Simulation summary

Compound	Symmetry	Case	Theory	Result
Au8 Hg3 O16 Zn1	P-4, No. 81	-	r2SCAN meta-GGA	r2SCAN-calculated ε<sub>inf</sub> 7.82
Y<sub>2</sub>Zr<sub>2</sub>O<sub>7</sub> pyrochlore	-	-	r2SCAN, harmonic	lowest zone-center optical phonon frequency from r2SCAN (imaginary modes shown as negative) 53 cm-1; r2SCAN frequency of the highest-lying Γ phonon before the LO-TO correction 778 cm-1; minimum r2SCAN phonon frequency at cell-doubling zone-boundary points (negative if imaginary) 55 cm-1; r2SCAN imaginary soft-mode frequency (most negative value, 0 if none) 0 cm-1; maximum phonon frequency (r2SCAN) 791 cm-1; r2SCAN phonon frequency averaged over all modes 326 cm-1
orthorhombic SrSnO<sub>3</sub>	Pnma, No. 62	(012) surface	r2SCAN meta-GGA	specific surface energy 1.51 J/m²
Dy1 H1 S1	P-6m2, No. 187	-	r2SCAN+rVV10	bulk modulus K 105 GPa
Cu2 La2 O5	Pnma, No. 62	-	r2SCAN+U	shear modulus G 53 GPa; Young's modulus E 141 GPa
HP3-SiS<sub>2</sub>	-	-	r2SCAN meta-GGA	shear modulus G 22 GPa; Young's modulus E 53 GPa
B6 Cr1 Nd1 Zr1	Pbam, No. 55	(231) surface	r2SCAN meta-GGA	specific surface energy 2.50 J/m²
Pt1 S1 Si1	Pca2<sub>1</sub>, No. 29	-	r2SCAN+rVV10	formation energy per atom -0.84 eV atom⁻¹
Dy2 Eu1 N6 Ta2 W1	Cmcm, No. 63	(010) surface	r2SCAN meta-GGA	specific surface energy 1.85 J/m²
Ba1 K1 Rb4	P4/mmm, No. 123	-	r2SCAN meta-GGA	RMS Fermi velocity v<sub>F</sub>,rms 5.33 10⁵ m/s; plasma frequency ω<sub>p</sub> along a 2.73 eV; plasma frequency along the b axis 2.73 eV; intraband plasma frequency for c-axis polarisation 2.92 eV
Ba2 O1 Te1	P4/nmm, No. 129	-	r2SCAN+rVV10	bulk modulus K 41 GPa
La5Mo4O16	P1	-	r2SCAN+U	bulk modulus K 139 GPa